| compound | space group | functional | result |
|---|---|---|---|
| CeCr$_{2}$Al$_{20}$ | No. 227 | r²SCAN | mean on-site force constant Φ$_{ii}$ of Ce 128 N/m; mean on-site force constant Φ$_{ii}$ of Cr 181 N/m; mean on-site force constant Φ$_{ii}$ of Al 107 N/m |
| Na6ZnSn2 | C2/m | r²SCAN | mean on-site force constant Φ$_{ii}$ of Na 24 N/m; mean on-site force constant Φ$_{ii}$ of Zn 70 N/m; mean on-site force constant Φ$_{ii}$ of Sn 65 N/m |
| RbFeCl3 | C2/c | r2SCAN+U | mean on-site force constant Φ$_{ii}$ of Rb 15 N/m; mean on-site force constant Φ$_{ii}$ of Fe 100 N/m; mean on-site force constant Φ$_{ii}$ of Cl 58 N/m |
| Hf$_{2}$TiC$_{3}$ | No. 164 | r²SCAN | mean on-site force constant Φ$_{ii}$ of Hf 318 N/m; mean on-site force constant Φ$_{ii}$ of Ti 227 N/m; mean on-site force constant Φ$_{ii}$ of C 233 N/m |
| potassium hexafluoroplatinate | No. 164 | r²SCAN | mean on-site force constant Φ$_{ii}$ of K 33 N/m; mean on-site force constant Φ$_{ii}$ of Pt 867 N/m; mean on-site force constant Φ$_{ii}$ of F 146 N/m |
| iron diantimonide | No. 58 | r²SCAN | mean on-site force constant Φ$_{ii}$ of Fe 164 N/m; mean on-site force constant Φ$_{ii}$ of Sb 128 N/m |
| BaGa$_{2}$SiO$_{6}$ | No. 15 | r²SCAN | mean on-site force constant Φ$_{ii}$ of Ba 125 N/m; mean on-site force constant Φ$_{ii}$ of Ga 351 N/m; mean on-site force constant Φ$_{ii}$ of Si 777 N/m; mean on-site force constant Φ$_{ii}$ of O 286 N/m |
| TbBS$_{3}$ | No. 33 | r²SCAN | mean on-site force constant Φ$_{ii}$ of Tb 112 N/m; mean on-site force constant Φ$_{ii}$ of B 293 N/m; mean on-site force constant Φ$_{ii}$ of S 171 N/m |
| hausmannite (trimanganese tetroxide) | - | r2SCAN+U | mean on-site force constant Φ$_{ii}$ of Mn 265 N/m; mean on-site force constant Φ$_{ii}$ of O 197 N/m |
| KLiSi2O5 | P21 | r²SCAN | mean on-site force constant Φ$_{ii}$ of K 30 N/m; mean on-site force constant Φ$_{ii}$ of Li 88 N/m; mean on-site force constant Φ$_{ii}$ of Si 767 N/m; mean on-site force constant Φ$_{ii}$ of O 348 N/m |
| Ir$_{3}$Si$_{4}$ | No. 62 | r²SCAN | mean on-site force constant Φ$_{ii}$ of Ir 267 N/m; mean on-site force constant Φ$_{ii}$ of Si 210 N/m |
| La$_{2}$OS$_{2}$ | No. 36 | r²SCAN | mean on-site force constant Φ$_{ii}$ of La 146 N/m; mean on-site force constant Φ$_{ii}$ of O 103 N/m; mean on-site force constant Φ$_{ii}$ of S 94 N/m |
| ordered Mg$_{0.75}$Cd$_{0.25}$S | No. 215 | r²SCAN | mean on-site force constant Φ$_{ii}$ of Mg 111 N/m; mean on-site force constant Φ$_{ii}$ of Cd 100 N/m; mean on-site force constant Φ$_{ii}$ of S 127 N/m |
| Mg5ZnN4 | Pmmn | r²SCAN | mean on-site force constant Φ$_{ii}$ of Mg 175 N/m; mean on-site force constant Φ$_{ii}$ of Zn 151 N/m; mean on-site force constant Φ$_{ii}$ of N 197 N/m |
| Ca$_{2}$YSbO$_{6}$ | No. 148 | r²SCAN | mean on-site force constant Φ$_{ii}$ of Ca 118 N/m; mean on-site force constant Φ$_{ii}$ of Y 267 N/m; mean on-site force constant Φ$_{ii}$ of Sb 601 N/m; mean on-site force constant Φ$_{ii}$ of O 192 N/m |
| CuRhSnS4 | Imma | r²SCAN | mean on-site force constant Φ$_{ii}$ of Cu 56 N/m; mean on-site force constant Φ$_{ii}$ of Rh 272 N/m; mean on-site force constant Φ$_{ii}$ of Sn 195 N/m; mean on-site force constant Φ$_{ii}$ of S 164 N/m |